Calculated properties

| formula | symmetry | functional | remark | result | expt. |
|---|---|---|---|---|---|
| MgZnGeSe4 | I-4 | HSE06 | - | theoretical least direct gap 2.89 eV | - |
| cubic Bi4 Pd3 Sm3 | I-43d | r²SCAN | 4f moments left out | net moment 0.00 μB per atom | - |
| trigonal Fe1 Mo2 O8 Rb1 | P-3m1 | r²SCAN+U | - | volume 17.6 Å³ per atom | - |
| triclinic Fe4 Li3 Mn1 O8 | P1 | r²SCAN | - | density 3.97 g/cm³; cohesive energy 4.91 eV/atom | - |
| Na8Cr7WO16 | P2/m | r²SCAN+U | - | density 4.95 g/cm³; energy above competing phases 33 meV/atom | - |
| rhombohedral Pa2 Ti1 | R-3m | GGA-PBE | - | net moment 0.00 μB per atom | - |
| Ca6La3C | R-3m | GGA-PBE | - | density 3.01 g/cm³; energy above competing phases 24 meV/atom; cohesive energy 3.21 eV/atom; states at Fermi level 1.13 per eV per atom | - |
| elpasolite K2LiAlF6 | - | r²SCAN+rVV10 | - | energy of formation -3.54 eV per atom | - |
| trigonal Al1 Cr1 H2 O4 | P-3m1 | HSE06 | - | theoretical least direct gap 5.34 eV | - |
| trigonal F3 Na1 O3 Th2 | P3 | r²SCAN | - | density 8.03 g/cm³; energy above competing phases 147 meV/atom; cohesive energy 6.53 eV/atom | - |
| orthorhombic Cu1 K1 S1 | Cmcm | HSE06 | - | theoretical least direct gap 3.44 eV | - |
| tetragonal C1 Mg1 N2 | I-42d | GGA-PBE | - | shear modulus 139 GPa; Young's modulus 349 GPa | - |
| orthorhombic Cl3 K1 Sc1 | Pnma | r²SCAN | the magnetic order is undecided | largest atomic moment 0.67 μB; magnetisation 0.09 T; size of the spin polarisation at Fermi level 100 %; lead of parallel spins over the best other order 0.0 meV per magnetic atom | - |
| rhombohedral Ga1 H6 Li3 | R-3 | r²SCAN | - | net moment 0.00 μB per atom | - |
| tetragonal Ba2 K1 N3 Zn2 | I4/mmm | r²SCAN | - | shear modulus 22 GPa; Young's modulus 57 GPa | - |
| Tl2MgHgF6 | Fm-3m | r²SCAN | - | theoretical band gap 3.77 eV | - |
| CoCl2·2H2O | C2/m | r²SCAN+rVV10 | - | density 2.63 g/cm³; energy above competing phases 1 meV/atom; cohesive energy 3.60 eV/atom | density = 2.477 g/cm³ (298 K) |
| tetragonal Ge1 Rh2 V1 | I4/mmm | r²SCAN | - | energy of formation -0.54 eV per atom | - |
| tetragonal Bi1 O3 Sb1 | I41md | GGA-PBE | - | density 6.67 g/cm³; energy above competing phases 23 meV/atom; cohesive energy 4.14 eV/atom | - |
| monoclinic Al1 Fe1 K2 O4 | Pc | r²SCAN+U | - | largest atomic moment 3.79 μB; magnetisation 0.00 T; lead of parallel spins over the best other order -4.9 meV per magnetic atom | - |
| rhombohedral Cl2 Mn1 | R-3m | GGA-PBE | - | theoretical band gap 2.22 eV | - |
| tetragonal B6 Fe4 O13 | I-42m | r²SCAN+U | - | shear modulus 76.2 GPa; Young's modulus 202 GPa | - |
| ArC6 | Im-3m | GGA-PBE | - | bulk modulus 298 GPa | - |
| Mn2VF6 | P-31m | GGA-PBE | - | net moment 0.78 μB per atom | - |